Calculated properties

Zr2S3 (space group C2/m, #12), neutral missing Zr atom (site 3 of 3), supercell size: 30 atoms by GFN1-xTB (tight binding) -> mean density of states in a window of roughly ±0.4 eV centred on EF 2.130 states/eV per atom
CoAlSi (space group P21/m, #11), substitutional Pd impurity at the Co site, substituted fraction x = 1/12 by GGA-PBEsol -> energy of substitution 0.51 eV
Sb8Te3 (space group C2/m, #12), substitutional S impurity at the Te site (6-fold site), substituted fraction x = 1/9 by HSE06+D3(BJ) -> energy of substitution -0.07 eV
CoTiRhSe4 (space group Cm, #8) by PBEsol+DMFT -> long-time d-shell moment in the paramagnet (maximum over sites) 1.659 μB, largest instantaneous d-electron local moment 1.846 μB
ordered FeIr2Ga0.5Al0.5 (space group P4/mmm, #123), substitutional Ag impurity at the Ir site, substituted fraction x = 1/16 by r²SCAN -> mean density of states in a window of roughly ±0.4 eV centred on EF 0.565 states/eV per atom, spin polarization near the Fermi level -49.90 %, total spin magnetic moment of the cell 35.17 μB, maximum local spin moment 3.431 μB
monoclinic gallium monotelluride, atomically thin sheet, layer number N = 1 by r2SCAN+D3(BJ) -> average nearest-neighbor distance ⟨dNN⟩ 2.540 Å, thickness between the outermost atoms 5.399 Å, unit-cell parameter a 4.084 Å, lattice parameter b 23.47 Å
Sr3MgIn (space group C2/c, #15), substitutional Cd impurity at the In site, substituted fraction x = 1/6 by HSE -> energy of substitution 0.46 eV
Al3NP2 (space group Imm2, #44) by r²SCAN -> unit-cell parameter a 3.595 Å, lattice parameter b 10.92 Å, cell parameter along the c axis 5.047 Å
Cd4Hg3S6Se (space group P1) by HSE -> theoretical width of the largest electronic gap close to EF 1.116 eV, theoretical energy separation between the highest filled and lowest empty states 1.116 eV
Au4Si, (110) film, about 8 Å thick, with Ag for the outermost Au by r²SCAN -> E_vac − E_CBM 3.73 eV
Au4Cu2ZrPbTe8 (space group Amm2, #38) by r2SCAN+rVV10 -> average volume per atom 30.2 Å³/atom
pyrite-type PdN2 (space group Pa-3), Ta substituting for Pd, 1 in 16 by GGA-PBEsol (remark: doubtful) -> energy of substitution -0.92 eV
VPd2NiGe2 (space group P-4m2, #115), neutral antisite Pd on the vanadium sublattice, supercell size: 24 atoms by r2SCAN+rVV10 -> mean density of states in a window of roughly ±0.4 eV centred on EF 0.539 states/eV per atom, spin polarization near the Fermi level -12.35 %, total spin magnetic moment of the cell 9.117 μB, maximum local spin moment 2.095 μB
NaLa2NbO6 (space group R3, #146), neutral antisite Nb on the La sublattice (site 2 of 2), supercell size: 30 atoms by DD-r2SCANH -> theoretical energy separation between the highest filled and lowest empty states 2.695 eV
Ir3Si (space group I4/mcm, #140), substitutional Sc impurity at the Ir site (13-fold site), substituted fraction x = 1/24 by r2SCAN+SOC -> mean density of states in a window of roughly ±0.4 eV centred on EF 0.548 states/eV per atom
AgCu3, (110) film, about 8 Å thick ({100} on the underlying cubic axes), with Rh for the outermost Ag by HSE -> theoretical bandgap 0.00 eV
CdZn4Te5 (space group I-4) by r²SCAN -> formation energy per atom -0.56 eV/atom
CaWO4 (calcium wolframate) (space group P2/c, #13) by HSE -> unit-cell parameter a 5.162 Å, lattice parameter b 5.856 Å, cell parameter along the c axis 5.143 Å, ρ 6.158 g cm⁻³, average nearest-neighbor distance ⟨dNN⟩ 1.902 Å, conventional-cell β 92.89 degrees; vs experimental value: CaWO4 (scheelite, I41/a): density = 6.12 g/cm³ (X-ray density)
CaCo2P2 (space group P4/nmm, #129) by HISS -> mean density of states in a window of roughly ±0.2 eV centred on EF 0.266 states/eV per atom
BaCaAs2 (space group P-6m2), (11-20) surface, 14.2 Å film by HISS+SOC -> theoretical minimum direct energy gap 0.731 eV
TiSiO4 (titanium orthosilicate) (space group P-421m, #113), (001) slab, slab thickness = 5.7 Å by LDA -> ionization energy 7.86 eV
RuIr3 (space group Pm-3m, #221), substitutional Cu impurity at the Ir site, substituted fraction x = 1/24 by GGA-PBEsol -> mean density of states in a window of roughly ±0.4 eV centred on EF 0.876 states/eV per atom
CuAg3Hf2P4 (space group Cm) by r²SCAN -> ρ 8.052 g cm⁻³, average nearest-neighbor distance ⟨dNN⟩ 2.475 Å, unit-cell parameter a 15.07 Å, lattice parameter b 3.873 Å, cell parameter along the c axis 6.739 Å, conventional-cell β 114.5 degrees
(010) KSr2RuO5 surface (space group Immm, #71), slab thickness = 6.1 Å by PBEsol+DMFT (remark: not the ground state) -> theoretical bandgap 0.48 eV
(100) ordered Mg0.5Zn0.5Se surface (space group Pmn21, #31), slab thickness = 6.1 Å by GGA-PBEsol -> ionization energy 5.84 eV
ordered Zr4NiAl0.5Ga0.5 (space group P422, #89) by N12 -> mean density of states in a window of roughly ±0.4 eV centred on EF 1.249 states/eV per atom
W6Mo3Cr3C2N10 (space group Cm, #8) by HSE (remark: doubtful: it includes the strain energy of another functional's geometry) -> formation energy per atom -0.08 eV/atom
Ge (germanium) (space group P43212, #96), (100) slab, 5.9 Å thick hydrogen-passivated film by HSE -> ionization energy 5.52 eV
Pd4CuIn (space group C2/m, #12) by PET-MAD-S 1.6 (machine-learned potential) -> bulk modulus K 141 GPa
ordered WS1.5Se0.5 (space group P1, #1), substitutional P impurity at the S site (site 2 of 3), substituted fraction x = 1/18 by r2SCAN+D3(BJ) -> energy of substitution 1.88 eV
Sn2InSbSe5 (space group Cmc21), sheet, 2 layers by HSE12s -> theoretical bandgap 1.23 eV
(100) Au3Ag8 surface (space group C2/m, #12), slab thickness = 8.7 Å by r2SCAN+SOC (remark: doubtful) -> mean density of states in a window of roughly ±0.2 eV centred on EF 0.283 states/eV per atom